Calculated properties

- molybdenite (MoS2) (P63/mmc, No. 194), Pd interstitial defect: HSE06 hybrid DFT distance between Pd and its nearest neighbor S in the 0 charge state 2.21 Å